Computed values

Within r²SCAN with spin–orbit coupling, tetragonal FeMn2Nb3 (No. 123) is found to have a magnetocrystalline anisotropy energy per unit volume of 0.19 MJ/m³ and a magnetic anisotropy ΔE of 0.10 meV per magnetic atom.
cubic Ir7Mn (No. 225) was studied in r²SCAN with spin–orbit coupling, where its magnetocrystalline anisotropy energy per unit volume equals -0.74 MJ/m³ and its magnetic anisotropy ΔE equals -0.52 meV per magnetic atom.